DFT results

r2SCAN+rVV10 gives the band of the antisymmetric Si-C stretch of CH3 bonded to Si (mixed with the rock of CH3 bonded to Si; one mode per cell) at the reacting site before the step O-SiMe3* + MgCp2 → O-Mg(C5H5)* + Si(C5H5)Me3 (earlier: SiMe3(NMe2) binds at O-H and loses NMe2 as HNMe2) on α-cristobalite SiO2(101) with a single-silanol density of 4.9 nm⁻² (cell covering 1.6 square nanometres) a ⟨d⟩ of the stretching bonds of 1.860 angstrom and an axial component of the bond's Cartesian interatomic force constant of 15.3 eV/Å².